First-principles data

[r2SCAN+rVV10] amorphous-phase GeSe, reaction Ge-Se + HCl → Ge-Cl + H-Se of one molecule with one Ge-Se bond, one site chosen for a low TS energy: bond length 2.41 Å, Ge under attack bound to 1 Se and 3 Ge, departing Se bound to 2 Ge, ∠Ge–Se–Ge = 113° (remark: a learned potential made the glass; the attacked bond doesn't fully break): zero-point correction to the transition-state energy (relative to the free gas and the empty glass) = 0.00 eV, zero-point correction to the reaction energy (from the free gas and the empty glass) = 0.04 eV
[r2SCAN] near-interfacial O_i defect in an a-HfO2/a-Al2O3 stack, 5.8 Å into amorphous HfO2 from interface 1, bonded to 3 Hf + 1 O at charge +2 and to 4 Hf at charge -2, EF at the VBM of amorphous HfO2, vs O2 molecules (remark: one site in one model; includes a wider rearrangement of the stack; the defect moves or rebonds away from this site; not converged with the cell's size; its depth differs with its charge; not checked against measurements): formation energy (charge -1) = 1.33 eV, formation energy (charge -2) = 1.64 eV
[PBEsol] isolated Mo_ad on H:Si(100)-(2×1) (one Si–H bond per dimer atom), with any surface reaction taken into account (remark: the same calculation in r2SCAN+rVV10 missed its lab check; an atom lies within the surface; it reacts with the surface, and a lower structure may well be missing): binding energy against the free atom (positive if bound) = 4.87 eV
[HSE06] hexagonal GaN, Ca–In defect pair (Ca_{Ga}–In_{Ga}), charge +1, spin 1, about Cs symmetry, nucleus: N with 4 Ga at 1.93 to 1.95 Å, 2.89 Å from the atom with the most spin, mean of 2 alike: principal ¹⁴N hyperfine value (smallest in size) = 0.07 MHz, principal ¹⁴N hyperfine value (middle in size) = 0.09 MHz, principal ¹⁴N hyperfine value (largest in size) = 5.75 MHz, core-polarization part of the isotropic ¹⁴N hyperfine coupling = -1.87 MHz
[TASK] carbon on the oxygen site with added hydrogen near the interface of a-Al2O3 on a-InGaZn4O7, a-Al2O3 side of interface 1, d = 0.3 Å (remark: one site in one model; a metastable level in HSE06; the passivant doesn't stay bonded at the defect; includes a wider rearrangement of the stack; the same calculation in HSE06 missed its lab check): transition level above valence band of amorphous InGaZn4O7 (+5/+4) = 1.41 eV
[r2SCAN] hydrogen at the Σ7 (321)[-111] symmetric tilt grain boundary in body-centered cubic tungsten, areal solute density 1/0.94 nm⁻² (remark: not checked against measurements): free-surface segregation energy from an interstitial site in bulk W (negative if bound) (solute at its most stable site on either fracture surface) = -1.99 eV
[BEEF-vdW on rev-vdW-DF2 geometries] clean TiN(100) surface, ordered monolayer of the alkyne C8H6 (R-C≡CH → RCC* + ½ H2, R = phenyl), surface density 3.74 molecules per nm², 1 in each cell (remark: not checked against measurements): reaction energy per molecule (from the uncoated surface and the gas, negative if favourable) = -0.45 eV, work function of the uncoated surface = 3.15 eV
[PBEsol on HSE06 geometries] HfSiO4 [I41/amd], F–vacancy defect pair (F_{O}–V_{O}), 0 charge state, S = 1/2, symmetry close to Cs (remark: this charge is never the stable one): net spin on all the F atoms = 0.06 electrons, net spin on all the Hf atoms = 0.27 electrons, net spin on all the O atoms = 0.26 electrons, net spin on all the Si atoms = 0.41 electrons
[harmonic transition-state theory on optB88-vdW//rev-vdW-DF2] *CH2NCH2 → *CH2NCH + *H on Ni2Al3(10-11) (Al-terminated) (remark: the same calculation in rev-vdW-DF2 missed its lab check on barriers): log10 of the forward rate constant in s⁻¹ (200 °C) = 6.3, log10 of the forward rate constant in s⁻¹ (300 °C) = 7.5, log10 of the forward rate constant in s⁻¹ (400 °C) = 8.3, log10 of the backward rate constant in s⁻¹ (300 °C, per site at unit coverages) = 6.9
[r2SCAN] amorphous mixed oxide of indium, gallium and zinc in the atomic proportions 3:1:1, Ga atom (bonded to 5 O; to 4 O without the defect; 2.40 Å from the defect) at interstitial H (charge -1; as a hydroxyl; nearest metals Ga at 2.4 Å, Ga at 2.4 Å, In at 3.0 Å, In at 3.0 Å and Zn at 3.3 Å) (remark: such values missed their lab check; a learned potential made the glass; metals trap two of the electrons, and in HSE06 such forms are almost never as stable as charge +1; includes a lasting rearrangement of the glass): quadrupole coupling C_Q of ⁷¹Ga = 7.9 MHz, field-gradient asymmetry η = 0.56
[r2SCAN+rVV10+SOC] As on Se's site in free-standing monolayer 1T-HfSe2 (remark: a shallow level, mostly set by the cell's size; depends on the cell's size; one charge is never the lowest in HSE06 (negative U); such values missed their lab check): transition level above valence band (0/-1) = 0.21 eV, transition level below conduction band (0/-1) = 0.57 eV, transition level relative to the vacuum level (0/-1) = -5.50 eV
[r2SCAN molecular dynamics] reconstructed β-Si3N4(0001) without any termination, one impact of a neutral 50 eV Ar atom, incident at 75° from the normal, on a line that passes 0.98 Å from N at the top and 1.38 Å from Si 0.6 Å below the top, slab at 0 K, depths below the host's highest atom, negative above it (remark: one trajectory, not a mean): gain in potential energy (at 25.9 fs) = 0.26 eV, gain in potential energy (at 30.1 fs) = 0.40 eV, gain in potential energy (at 53.9 fs) = 8.76 eV, gain in potential energy (at 75 fs) = 8.80 eV, gain in potential energy (at 99.2 fs) = 7.21 eV, gain in potential energy (at 128.1 fs) = 5.65 eV
[r2SCAN+rVV10//rev-vdW-DF2] reaction Al(dmap)Cl* → AlCl* + dmap* on Al/Cu-terminated θ-CuAl2(101), dmap: 1-dimethylamino-2-propoxide (remark: the same calculation in rev-vdW-DF2 missed its lab check): activation barrier from the adsorbed reactant = 1.54 eV
[HSE06] missing O atom with N added, near the boundary of amorphous HfO2 on amorphous InGaZn4O7, a-HfO2 side of interface 1, d = 1.0 Å (remark: one site in one model; a metastable level; includes a wider rearrangement of the stack; this method missed its lab check): transition level above valence band of amorphous InGaZn4O7 (+5/+4) = 2.38 eV
[transition-state theory with Eckart tunneling on r2SCAN-D4//ωB97X-D3(BJ)] protolytic elimination of HCl from MoOCl2F2 + HF to form MoOClF3 in the gas phase (remark: the same calculation in ωB97M-V missed its lab check on rates): log10 of the rate constant in cm³ molecule⁻¹ s⁻¹ (100 °C, high-pressure limit) = -15.2, log10 of the rate constant in cm³ molecule⁻¹ s⁻¹ (200 °C, high-pressure limit) = -14.8, log10 of the rate constant in cm³ molecule⁻¹ s⁻¹ (300 °C, high-pressure limit) = -14.5, log10 of the rate constant in cm³ molecule⁻¹ s⁻¹ (400 °C, high-pressure limit) = -14.3
[G0W0@ωB97X-D3(BJ)//ωB97X-D3(BJ)] gaseous Ru(EtCp)(CO)2, name: dicarbonyl(ethylcyclopentadienyl)ruthenium (remark: not checked against measurements): binding energy of occupied level 31 (counted from the highest, with levels of like energy grouped) = 33.9 eV
[HSE06] 4H-SiC, Be–Mg defect pair (Be_{Si}–Mg_{Si}), 4H polytype, charge 0, spin 1, on the hexagonal site of Si and the hexagonal site of Si, about C1 symmetry (remark: such values missed their lab check; may be spin-contaminated; not corrected for spin contamination): zero-field splitting D (spin-spin part only) = 1737 MHz, size of the zero-field splitting E (spin-spin part only) = 333 MHz
[ωB97M-V/C-PCM//B3LYP-D4 with no outer waters and a literature proton hydration energy] aqueous half-reaction [VO2F2]⁻ + H2O + e⁻ ⇌ [VOF2(OH)2]²⁻ (remark: the same calculation in ωB97M-V/SMD missed its lab check): standard reduction potential vs SHE = -0.19 V
[harmonic transition-state theory on rev-vdW-DF2] reaction Cu(CH3CH(CH2)CH3)* + H* → Cu* + CH3CH(CH3)CH3* on Al/Cu-terminated η2-CuAl(001) (axes b < c < a) (remark: this method missed its lab check on barriers; a lower minimum lies just before the saddle): log10 of the forward rate constant in s⁻¹ (200 °C, per site at unit coverages) = 1.3, log10 of the forward rate constant in s⁻¹ (300 °C, per site at unit coverages) = 3.4, log10 of the forward rate constant in s⁻¹ (400 °C, per site at unit coverages) = 4.9
[r2SCAN on r2SCAN+rVV10 geometries] bare MgO(100), C atom (bonded to 3 H and N; one of 8 alike) of intact adsorbed Sn(NMe2)4, coverage 0.71 per nm²: Bader charge of C (ground state) = 0.37 e, Bader charge of C (with the core hole, counting its charge) = -0.78 e, adsorbate's gain of Bader electrons with the core hole (which overstates the charge transfer) = 0.13, range of the initial-state C 1s shifts over the like atoms (highest less lowest) = 0.42 eV
[rev-vdW-DF2//r2SCAN+rVV10] H-Ge(111) surface with each top Ge atom singly terminated, etch step (*Ge)3Ge(OH) + H2O(g) + H2O(g) → (*Ge)2Ge(OH)2 + *GeH + H2O(g) (H2O breaking the Ge-Ge back bond, with a second H2O as the proton's relay), 1.25 nm² surface cell (remark: not checked against measurements): co-adsorption energy of both molecules before reaction (negative if bound) = -0.86 eV, reaction energy (from the separated reactants to the separated products) = 0.75 eV, reaction energy (from the separated reactants to the separated products, at the best site found) = 0.68 eV, reaction energy (from the separated reactants to the adsorbed products, before desorption) = 0.44 eV, desorption energy of the gaseous product = 0.31 eV
[HSE06 ΔSCF on r2SCAN geometries] amorphous Ga-Zn-O with Ga:Zn = 1:2, Zn atom (neighbours O at 1.95, 1.96 and 2.05 Å; H at 1.64 Å; nearest metal Zn at 2.65 Å; 1.64 Å from the defect) at an O vacancy holding two H (charge +2; as one H on metal and a hydroxyl; the missing O was bonded to 1 Ga and 3 Zn; nearest metals Zn at 1.7 Å, Zn at 2.0 Å, Zn at 2.9 Å, Ga at 3.0 Å and Zn at 3.1 Å) (remark: not checked against measurements; a learned potential made the glass; includes a lasting rearrangement of the glass; without the cell's charged background, about 0.2 eV higher per unit of positive charge): core-level Zn 2p binding-energy shift (relative to its element's mean in the defect-free film) = 0.93 eV
[rev-vdW-DF2] Al(C2H5) on Al-terminated D0₂₃-ZrAl3(110) (remark: this method missed its lab check): formation energy (against Al(s), CH4(g) and H2(g)) = 0.85 eV
[B3LYP-D4/C-PCM with no outer waters] aqueous [Hf(C6H12NO3)(OH)(H2O)2] complex, capped octahedral, singlet, ligand bound by 3 alcohol O and 1 amine N; ligand, in any protonation state: triethanolamine: highest harmonic wavenumber = 3836 cm-1
[r2SCAN+rVV10] clean InP(110), neutral N atom on P's site, 1.47 nm² cell: Bader charge of the N atom (in the top atomic layer) = -1.44 e, Bader charge of the N atom (in the second atomic layer) = -1.46 e, Bader charge of the N atom (in the third atomic layer) = -1.46 e, Bader charge of the N atom (in the fourth atomic layer) = -1.46 e, Bader charge of the N atom (in the sixth atomic layer) = -1.46 e
[HSE06+rVV10 on r2SCAN+rVV10 geometries] single Zr adatom on a free-standing pristine GaSe monolayer (remark: the same calculation in r2SCAN+rVV10 missed its lab check; may not be converged; the atom pulls one of the sheet's from its place): binding energy (at its deepest site, against the free atom, positive if bound) = 4.78 eV, energy relative to the free atom (at the transition state for passing through) = -2.77 eV
[harmonic transition-state theory on optB88-vdW//rev-vdW-DF2] reaction IrCl(CO)3* → IrCl(CO)2* + CO* on Si-terminated IrSi(011) (axes b < a < c) precovered with 7.6 I per nm², surface cell area 1.57 nm² (remark: the same calculation in rev-vdW-DF2 missed its lab check on clean surfaces' barriers; no saddle was found on the path; may be too fast, as any rise to the separated fragments isn't counted): log10 of the forward rate constant in s⁻¹ (200 °C) = 7.8, log10 of the forward rate constant in s⁻¹ (300 °C) = 9.1, log10 of the forward rate constant in s⁻¹ (400 °C) = 10.1, log10 of the reaction probability per collision from the gas (300 °C, if the layer doesn't block it) = -1.9
[r2SCAN] amorphous In-Ga-O with In:Ga = 1:5, O atom (bonded to 3 Ga at 1.88 to 1.94 Å), defect-free quenched configuration #5 (remark: such values missed their lab check; a learned potential made the glass): quadrupole coupling C_Q of ¹⁷O = 6.17 MHz, field-gradient asymmetry η = 0.17
[r2SCAN+rVV10] Hf0.5Zr0.5O2 in the antipolar Pbca structure, dual-substituted on the cation sublattice with 6.25% Sr and 12.5% Ta, no applied stress, one SQS realization with cell contents Hf13Zr13Ta4Sr2O64: effective coordination number of Ta = 6.5, mean bond length of Ta = 2.044 Å, effective coordination number of Hf = 6.8, mean bond length of Hf = 2.135 Å, effective coordination number of Zr = 6.7, mean bond length of Zr = 2.146 Å
[LAK with a full core hole on r2SCAN geometries] amorphous Ga-Zn-O with Ga:Zn = 1:5, O atom (neighbours Zn at 1.90 Å (which has 3 O), Zn at 1.92 Å (3 O), Zn at 1.97 Å (4 O), Zn at 2.08 Å (4 O); 2.61 Å from the defect) at an O vacancy (charge +2; the missing O was bonded to 1 Ga and 3 Zn; nearest metals Zn at 2.3 Å, Zn at 2.4 Å, Ga at 2.7 Å, Zn at 2.7 Å and Zn at 3.2 Å), broadening = 1 eV, energy calibrated to expt. ZnO peak (remark: not checked against measurements; a learned potential made the glass): peak cross-section of the O K-edge absorption (1st of 2 peaks) = 1.39 Mb, peak cross-section of the O K-edge absorption (2nd of 2 peaks) = 0.42 Mb
[ωB97X-D3(BJ)] the reactant complex of the gas-phase abstraction Cu(Me-amd) + O → Cu(CH3NC(CH3)NCH2) + OH, triplet; Me-amd: N,N'-dimethylacetamidinate: entropy at 298 K and 1 bar relative to the separated reactants = -114.7 J/(mol K), Cu-O distance (additional bond between the two reactants) = 1.76 Å, Cu-O Mayer bond order (additional bond between the two reactants) = 1.11, total Hirshfeld charge on the first reactant's atoms = 0.36 e, net spin population on the first reactant's atoms = 0.85
[r2SCAN] In2O3 with an amorphous structure, In atom (neighbours O at 2.08, 2.09, 2.17, 2.20, 2.25 and 2.42 Å; nearest metal In at 3.07 Å; 2.6 Å from the defect) at interstitial H (charge +1; as a hydroxyl; nearest metals In at 2.5 Å, In at 2.6 Å, In at 2.7 Å, In at 2.8 Å and In at 2.9 Å) (remark: not checked against measurements; a learned potential made the glass; without the cell's charged background, about 0.2 eV higher per unit of positive charge; with the core hole its sign may differ): initial-state In 1s binding-energy shift (relative to its element's mean in the defect-free film) = 0.24 eV, initial-state In 1s binding-energy shift (relative to the same atom without the defect) = 0.21 eV